Computed values

A (11-20) slab of magnesium zinc telluride MgZnTe2 [R3m] (d_slab = 8.8 Å) was studied in HSEsol, where its E_vac − E_CBM equals 3.20 eV.
Within HSE06@PBE, the (010) surface of In3Al2P2As3 [Cm] (6.2 Å film) is found to have an E_vac − E_CBM of 4.45 eV.
Within r2SCAN meta-GGA, a (0 1 0) slab of lead tin sulfide PbSnS2 [Amm2] (d_slab = 10.3 Å) is found to have an E_vac − E_CBM of 3.80 eV.
The (100) surface of Hf2N2O [C2/m] (4.4 Å film) was studied in r2SCAN meta-GGA, where its E_vac − E_CBM equals 3.09 eV.
Within r2SCAN+D4, a (1 0 0)-oriented Al5P2As3 surface [I-4m2] (d_slab = 7.9 Å) is found to have an E_vac − E_CBM of 4.19 eV.
A (1 1 0) slab of tin hafnium oxide SnHfO4 [I4_1md] (d_slab = 7.3 Å) was studied in r2SCAN meta-GGA, where its E_vac − E_CBM equals 5.14 eV.
Within WC, a two-dimensional structure of W2MoS5Se (remark: doubtful) is found to have an E_vac − E_CBM of 4.26 eV.
Within DFT-LDA, a two-dimensional structure of SnGeS2 [P2_1/m] (1L) is found to have an E_vac − E_CBM of 4.14 eV.